DFT results

Formula; Symmetry; Case; Method; Result
As2Be2Mg; P-3m1, No. 164; -; r²SCAN; lattice thermal conductivity in its best direction at 300 K by the Boltzmann equation in r2SCAN 13.38 W/(m K)
Bi2In2Se5; P-3m1, No. 164; temperature: 300; r²SCAN+rVV10; "lattice thermal conductivity in its best direction at 300 K by the Boltzmann equation in r2SCAN 4.33 W/(m K); mean lattice thermal conductivity with one isotope of each element at 300 K by the Boltzmann equation in r2SCAN 3.08 W/(m K); share of the heat-carrying phonons' scattering that is by four-phonon collisions at 300 K by the Boltzmann equation in r2SCAN 11.0 %; free path beyond which half of the heat is carried at 300 K by the Boltzmann equation in r2SCAN 34.4 nm; lattice thermal conductivity along a at 300 K by the Boltzmann equation in r2SCAN 4.33 W/(m K); lattice thermal conductivity along b at 300 K by the Boltzmann equation in r2SCAN 4.33 W/(m K)"
KZnAs; P63/mmc; -; r²SCAN+rVV10; lattice thermal conductivity in its best direction at 300 K by the Boltzmann equation in r2SCAN 5.77 W/(m K)
ilmenite CdTiO3; R-3; -; r²SCAN; lattice thermal conductivity in its best direction at 300 K by the Boltzmann equation in r2SCAN 6.47 W/(m K)